compound & space group & system & theory & remark & result \\
\hline
polar orthorhombic (Pca21) HfO2 with Mg on 6.25% of the cation sites and compensating vacancies on 3.12% of the O sites & - & (001) film at 0% biaxial strain, one quasi-random Hf30Mg2O62 cell & GGA-PBEsol & not checked against measurements & mean static k value at fixed strain 22.0; ε⊥ (static, normal to the film plane, fixed strain) 23.3; average high-frequency dielectric constant ε∞ 4.98; εa at fixed strain (static, long axis) 19.4; low-frequency dielectric constant along [010], clamped cell 23.2; low-frequency dielectric constant along [001], the polar axis, at constant strain 23.3 \\
Cl2 on AlN(0001) where each top Al atom carries either NH2 (three in four) or NH3 (one in four) & - & 1.00 intact molecules per nm² & RPBE-D3//r2SCAN+rVV10 & not checked against measurements; the slab has an unscreened polarization field & adsorption energy (negative if bound) -0.63 eV \\
Sc substituting for Ga paired with an N vacancy at the 180° domain wall on (21-30) in wurtzite GaN & - & IDB* domain wall, kink-to-kink distance 2½ cells, step carried by the kinks already present, charge +1, two-site defect at (0.333, 0.667, 0) and (0.333, 0.667, -0.5) of the nonpolar parent unit cell, planar defect density of 1 per 87 Å² of wall & r2SCAN+rVV10 & not checked against measurements; uncorrected for its images' field, which can attract the wall & Ea for the wall step through the defect, easier direction 0.550 eV; harder-direction activation barrier for a domain-wall step across the defect 0.555 eV; overall DW propagation barrier across the defect site (easier direction) 1.565 eV; overall migration barrier of the domain wall past the defect in the harder direction 1.622 eV \\
unimolecular decomposition of the isolated IrCl3(NH2) cation to IrCl3 + NH2⁺ & - & - & ωB97M-V//ωB97X-D3(BJ) & not checked against measurements & ΔE_diss(0 K) 4.58 eV \\
polar orthorhombic (Pca21) ZrO2 with Ce on 6.25% of the cation sites, with the dopants filling adjacent cation planes in turn, normal to the polar phase's c axis & - & stress-free, Zr30Ce2O64 cell, single domain, axis 1 the long one and 3 along the polarization as counted from fluorite & LDA & not checked against measurements & C44 84 GPa; C55 87 GPa; C66 123 GPa \\
the reactant complex of the gas-phase reaction MoOF4 + cyclo[OSiH2OSiH2] → MoO(OSiH2OSiH2F)F3 & - & singlet; second reactant: a molecular model of a siloxane ring of two Si; surface modeled: silica & PW6B95-D3(BJ)//ωB97X-D3(BJ) & not checked against measurements & relative enthalpy at 298 K (vs. separated reactants) -75.2 kJ/mol \\
clean Si-Co-Si trilayer-terminated CoSi2(111) & - & Si atom (bonded to O and 3 C) of intact adsorbed SiMe3(OH), adsorbed at a surface density of 0.91 × 10¹⁴ per cm² & PBEsol ΔSCF on r2SCAN+rVV10 geometries & not checked against measurements; the hole is probably overscreened in this small cell & core-level Si 2p3/2 binding-energy shift (relative to Si bonded to O and 3 C in gaseous SiMe3(OH), after adding the adsorbate-free surface's work function) 0.35 eV \\
alpha-quartz GeO2 & P3121 & Cr on Ge's site, in the growth that favours it most, with chemical potentials relative to the elements of -4.49 eV for Cr and -3.08 eV for Ge & r2SCAN with HSE06 band edges & not checked against measurements & ΔEf(q = +2) with the Fermi energy at the VBM -2.86 eV; ΔEf(q = +1) with the Fermi energy at the VBM -1.47 eV; ΔEf(q = 0) with the Fermi energy at the VBM 1.12 eV; ΔEf(q = -1) with the Fermi energy at the VBM 6.08 eV; formation energy for EF in the middle of the band gap 1.12 eV \\
4H-CSi & - & v_{C}-v_{C} complex, 4H polytype, charge -1, spin 1/2, on the quasi-cubic site of C and the quasi-cubic site of C, about C1 symmetry, nucleus: Si with 2 C at 2.14 to 2.16 Å and 3 Si at 2.33 to 2.45 Å, 3.91 Å from the atom with the most spin & PBEsol on HSE06 geometries & the isotropic part lacks core polarization & Si-29 contact hyperfine constant -104 MHz; anisotropic ²⁹Si hyperfine constant b (A∥ = a + 2b) -0.90 MHz \\
gaseous FeOCl⁻ & - & quintet, anion of: chlorooxoiron & ωB97X-D3(BJ) & - & Hirshfeld charge q(Fe) 0.11 e; Hirshfeld charge q(O) -0.65 e; Hirshfeld charge q(Cl) -0.46 e; Fe Hirshfeld spin population 3.55; O Hirshfeld spin population 0.36; Cl Hirshfeld spin population 0.08 \\
Ti(C2H5)F3 on Al-terminated γ-TiAl(110) & - & - & RPBE//rev-vdW-DF2 & the same calculation in rev-vdW-DF2 missed its lab check & formation energy relative to Ti(s), CH4(g), HF(g) and H2(g) -3.90 eV \\
gas-phase dissociative ionization e⁻ + CuH(acac) → CuH⁺ + acac + 2 e⁻ & - & acac: acetylacetonato & B2GP-PLYP-D3(BJ)//ωB97X-D3(BJ) & not checked against measurements & 0 K thermochemical limit for the reaction 12.12 eV \\